r2SCAN + SOC + Boltzmann transport with a constant mean free path predicts that Pt$_8$In$_2$As (P4/mmm, no. 123) (r²SCAN geometry) (remark: not checked against measurements) has an orbital magnetoresistance with the field perpendicular to the current (three-axis average, field × mean free path = 100 T nm) of 1.3 %, an orbital magnetoresistance with the field perpendicular to the current (three-axis average, field × mean free path = 1000 T nm) of 48 %, a longitudinal orbital magnetoresistance Δρ/ρ at Bℓ = 100 T nm, averaged over three axes of 0.26 % and a longitudinal orbital magnetoresistance Δρ/ρ at Bℓ = 1000 T nm, averaged over three axes of 6.1 %.
LDA predicts that tetragonal (P42/nmc) Hf$_{0.5}$Zr$_{0.5}$O$_2$ doped with 6.25 at.% Ge (cation basis) (on a (001) polar-phase template at 0% epitaxial strain, in its own energetically favored orientation, one Hf$_{15}$Zr$_{15}$Ge$_2$O$_{64}$ quasirandom configuration) (remark: not checked against measurements; the tetragonal cell is distorted, and is tetragonal only on average) has a smallest of the three pseudocubic lattice parameters of 4.977 Å, an intermediate pseudo-cubic cell parameter of 5.013 Å and a largest pseudocubic lattice parameter of 5.214 Å.
r2SCAN+rVV10 predicts that a 5-layer stack of InSe in AbbA BccB AbbA BccB AbbA stacking (stacking written from the bottom layer up, anion sites capitalized) (remark: not checked against measurements) has an average electrostatic potential at the atoms of layer 2 relative to those of layer 1 (layers numbered from the bottom) of 12.1 mV, an interlayer electron transfer from layer 1 up to layer 2 of 0.22 ×10¹² cm⁻², an average electrostatic potential at the atoms of layer 3 relative to those of layer 2 (layers numbered from the bottom) of 3.8 mV, an interlayer electron transfer from layer 2 up to layer 3 of -0.37 ×10¹² cm⁻², an average electrostatic potential at the atoms of layer 4 relative to those of layer 3 (layers numbered from the bottom) of -3.8 mV and an interlayer electron transfer from layer 3 up to layer 4 of 0.37 ×10¹² cm⁻².
r²SCAN gives wurtzite GaN with Li on 12.5% of the cation sites and Nb on 12.5% of the cation sites (stress-free, one quasi-random Ga36Li6Nb6N48 cell) (remark: the same calculation in r2SCAN+rVV10 missed its lab check; the gap is narrow, which makes responses unsure) an ion-clamped dielectric constant perpendicular to c of 6.28 and an ε$_∞$,∥ of 6.72.
GGA-PBEsol predicts that interstitial Fe in 4H-SiC (P63mc) (4H polytype, charge +2) has an interatomic separation r(Fe-Si) for the 3 Si atoms closest to Fe of 2.11 Å, a k$_{stretch}$(Fe–Si) for the 3 nearest Si atoms of 13.2 eV/Å², an interatomic separation r(Fe-C) for the 3 C atoms closest to Fe of 2.12 Å, a k$_{stretch}$(Fe–C) for the 3 nearest C atoms of 5.8 eV/Å², a Fe–C distance (4th to 6th nearest C atoms) of 2.18 Å and a bond-stretching force constant k between Fe and its 4th through 6th closest C atoms of 3.4 eV/Å².
r2SCAN+rVV10 gives the reaction O-Hf(NEtMe)3* + H2Se → O-Hf(NEtMe)2(SeH)* + HNEtMe (co-reactant's ligand exchange; following O-H* + Hf(NEtMe)4 → O-Hf(NEtMe)3* + HNEtMe; the grafted Hf is bonded to one O and one OH of the surface) on α-cristobalite SiO$_2$(101) with 4.9 Q3 silanols (single Si-OH) per nm² (1.63 nm² surface cell) (remark: not checked against measurements; other bonds change too) a reaction energy from separated reactants to separated products of -1.18 eV and a product-complex energy relative to the separated reactants (products adsorbed, not yet desorbed) of -0.64 eV.
r2SCAN-D4//ωB97X-D3(BJ) predicts that the gas-phase dissociation C5F12 → n-C3F7 + C2F5 (parent molecule: perfluoropentane) (remark: not checked against measurements) has a BDE at 0 K of 3.31 eV.
r2SCAN+rVV10 predicts that antipolar orthorhombic (Pbca) HfO$_2$ with V on 12.5% of the cation sites and charge-compensating vacancies on 3.12% of the cation sites (fully relaxed Hf$_{27}$V$_4$O$_{64}$ supercell, one special quasi-random structure) has a mean net Bader charge of V of 2.33 e, a mean net Bader charge of Hf of 2.73 e and a mean net Bader charge of O of -1.29 e.
LAK on r2SCAN geometries predicts that an O atom (bonded to 2 In, 1 Ga and 1 Zn; 3.30 Å from the defect) at an O vacancy holding one H (charge +1; as H on metal; the missing O was bonded to 3 Ga; nearest metals Ga at 1.8 Å, Ga at 2.0 Å, Ga at 2.2 Å, Ga at 3.1 Å and Zn at 3.1 Å) in In-Ga-Zn oxide (amorphous, 1:4:1 metal atomic ratio) (remark: such values missed their lab check; a learned potential made the glass) has a C_Q(¹⁷O) of -3.43 MHz.
HSE06 on r2SCAN geometries gives an O atom (bonded to 3 In and 1 Ga; 3.37 Å from the defect) at interstitial H (charge -1; as H on metal; nearest metals In at 2.0 Å, In at 2.0 Å, In at 2.8 Å, In at 2.9 Å and In at 3.0 Å) in amorphous In-Ga-Zn oxide (In:Ga:Zn = 3:1:1) (remark: such values missed their lab check; a learned potential made the glass; usually not the lowest form at this charge; includes a lasting rearrangement of the glass) a C_Q(¹⁷O) of 2.38 MHz.
PBE0-D3(BJ)//ωB97X-D3(BJ) gives gaseous dmap (name: 1-dimethylamino-2-propoxyl radical) (remark: not checked against measurements) a VIE of 7.95 eV, an AIE (cation rearranges) of 4.97 eV, a VEA of 1.36 eV and a VDE (anion) of 1.93 eV.
transition-state theory on RPBE//r2SCAN+rVV10 predicts that the reaction Ge (second layer) + Si (top layer) → Ge (top layer) + Si (second layer) (direct exchange between the top two layers; the two bonded atoms swap places directly, with no adatom or vacancy to help) on Cl-covered Si(001)-2×1, strained by −1.5% in its plane (2.29 nm² cell) (remark: not checked against measurements) has a log10 of the rate constant in s⁻¹ at 400 °C of -10.4, a log10 of the rate constant in s⁻¹ at 600 °C of -4.9, a log10 of the rate constant in s⁻¹ at 800 °C of -1.4 and a log10 of the rate constant in s⁻¹ at 1000 °C of 0.9.
r2SCAN on r2SCAN+rVV10 geometries gives a C atom (bonded to O and 2 C, and to Si of the surface) of intact adsorbed hexafluoroacetylacetone (enol) on uncovered (111) face of CoSi$_2$ with a terminal silicon–cobalt–silicon trilayer (adsorbed at an areal density of 0.91/nm²) a Bader effective charge of carbon in the ground state of 0.09 e, a final-state Bader charge of C, including the core-hole charge of -0.70 e and a ΔN$_{Bader}$ of the adsorbate (core-hole state minus ground state, overestimates charge transfer) of 0.65.
rev-vdW-DF2//r2SCAN+rVV10 gives the reaction [C5H14NSi]* + Ru(EtCp)2 → EtCp* + [C5H14NSi]Ru(EtCp)* (Ru(EtCp)2 = bis(ethylcyclopentadienyl)ruthenium) at a full inhibitor layer of (dimethylamino)trimethylsilane (bound by SiMe3(NMe2) → SiC5H14N* + ½ H2; 2.0 per nm²) on clean (110) facet of W (1.48 nm² supercell) (remark: not checked against measurements; from a constrained structure, not a true saddle) a transition-state energy referenced to the reactants at infinite separation of 4.78 eV and a transition-state energy relative to the adsorbed state of 5.36 eV.
PBE0-D3(BJ)//ωB97X-D3(BJ) predicts that the gas-phase dissociative electron attachment e⁻ + TaCl4(dmae) → TaCl4 + dmae⁻ (dmae: 2-dimethylaminoethoxo) (remark: not checked against measurements) has a thermochemical onset at 0 K of 3.13 eV.
HSE06 predicts that wurtzite Al$_{0.67}$Sc$_{0.33}$N alloyed with B at 2.08% of the cation sites (fully relaxed Al$_{31}$Sc$_{16}$BN$_{48}$ supercell, one special quasi-random structure) (remark: not checked against measurements) has a unit-cell parameter a of 3.264 Å and a c of 4.956 Å.